DFT results

When trigonal In3Ga9TeSe2S9 (P31m) is calculated with PBE+D3(BJ), the ΔHf is -0.61 eV/atom.

When Cu6SbAsSe8 (Amm2) is calculated with PW91 (remark: doubtful: it includes the strain energy of another functional's geometry), the ΔHf is -0.16 eV/atom.